DFT results

BiPt2Te3 [No. 164], substitutional Sn on the Bi site, on 1 of 6 sublattice sites by mBEEF => density of states within about 0.4 eV of the Fermi level 0.411 states/eV per atom
Al3As2In3N4 [No. 8], neutral vacant N site (next to 3 Al), 36 atoms/cell by BEEF-vdW => density of states within about 0.4 eV of the Fermi level 0.197 states/eV per atom
BiHfSc [No. 129] by DFT-HSE06 => density of states within about 0.4 eV of the Fermi level 0.582 states/eV per atom
N4Nb2TaV [No. 187], substitutional W on the vanadium site, on 1 of 4 sublattice sites by DFT-PBEsol => density of states within about 0.4 eV of the Fermi level 0.125 states/eV per atom
TaNb2Se3 [R32] by MS2 => density of states within about 0.4 eV of the Fermi level 0.696 states/eV per atom
Ca2CuO3 [No. 71], substitutional F on the O site (next to 2 Cu), on 1 of 15 sublattice sites by DFT-HSE06 (remark: doubtful: the average over energy may be far from the value at the Fermi level itself, and can even change the other way) => density of states within about 0.4 eV of the Fermi level 0.062 states/eV per atom
GaMg6Sn [No. 123], neutral Ga-on-Mg antisite (next to 4 Ga and 8 Mg), 32 atoms/cell by SCAN+rVV10 => density of states within about 0.4 eV of the Fermi level 0.370 states/eV per atom
Mo3S2Se6Ti [No. 156], neutral vacant S site (site 1 of 2), 48 atoms/cell by rVV10 => density of states within about 0.4 eV of the Fermi level 0.232 states/eV per atom
Ba2CuZn7 [No. 115], substitutional Ga on the Zn site (site 2 of 5), doped with 14.3% gallium by DFT-HSE06 => density of states within about 0.4 eV of the Fermi level 0.489 states/eV per atom
Co5Ir [No. 189] by DFT-PBEsol => density of states within about 0.4 eV of the Fermi level 1.248 states/eV per atom, spin polarisation near the Fermi level -7.79 %, largest spin moment on one atom 1.701 μB
Al5W [No. 182] by HSE12s => density of states within about 0.4 eV of the Fermi level 0.159 states/eV per atom
CaIn5Zn [No. 123], substitutional Ga on the In site (12-fold site), on 1 of 20 sublattice sites by DFT-r2SCAN => density of states within about 0.4 eV of the Fermi level 0.401 states/eV per atom
Fe2MnSi [No. 225], substitutional Mg on the Si site, on 1 of 8 sublattice sites by r²SCAN+rVV10 (remark: doubtful: the run may have ended in a false, metastable or unconverged electronic or spin state) => density of states within about 0.4 eV of the Fermi level 1.010 states/eV per atom, spin polarisation near the Fermi level -11.03 %, net spin moment of the cell 43.5 μB, largest spin moment on one atom 2.376 μB
Ti3Ag [P4/nmm], Au substituting for Ag, 1 in 8 by r²SCAN+SOC => density of states within about 0.4 eV of the Fermi level 1.095 states/eV per atom
Ag3Co3Cu [No. 160] by DFT-r2SCAN => density of states within about 0.4 eV of the Fermi level 0.582 states/eV per atom, spin polarisation near the Fermi level -56.34 %, largest spin moment on one atom 2.013 μB
AuCuPd4Pt2 [No. 139] by DFT-r2SCAN => density of states within about 0.4 eV of the Fermi level 1.007 states/eV per atom
Sr2CoO2Br2 [I4/mmm] by r²SCAN+D3(BJ) => density of states within about 0.4 eV of the Fermi level 0.098 states/eV per atom, spin polarisation near the Fermi level -42.52 %, largest spin moment on one atom 2.417 μB
Au4InZn3 [No. 123], neutral vacant Zn site (site 1 of 3), 32 atoms/cell by DFT-r2SCAN (remark: doubtful) => density of states within about 0.4 eV of the Fermi level 0.267 states/eV per atom
La2Pt3Si4Sn [No. 21], substitutional Pb on the Si site (site 2 of 3), on 1 of 12 sublattice sites by DFT-HSE06 => density of states within about 0.4 eV of the Fermi level 0.259 states/eV per atom
AgCu9 [No. 83] by r²SCAN+D3(BJ)+SOC => density of states within about 0.4 eV of the Fermi level 0.268 states/eV per atom
Sb2SiZr6 [No. 157], neutral Si-on-Sb antisite, 27 atoms/cell by DFT-r2SCAN (remark: doubtful: the average over energy may be far from the value at the Fermi level itself, and can even change the other way) => density of states within about 0.4 eV of the Fermi level 0.437 states/eV per atom
Y4Co4Ga [C2/m] by HSE12s => density of states within about 0.4 eV of the Fermi level 0.533 states/eV per atom
AuP8Pd3 [No. 148], substitutional S on the P site (next to 1 P and 3 Pd), doped with 3.12% sulfur by DFT-r2SCAN => density of states within about 0.4 eV of the Fermi level 0.362 states/eV per atom
AgPt3 [No. 12] by DFT-PBEsol (remark: doubtful: it relaxed to a cell whose proportions differ from the given one's by over 8%) => density of states within about 0.4 eV of the Fermi level 1.095 states/eV per atom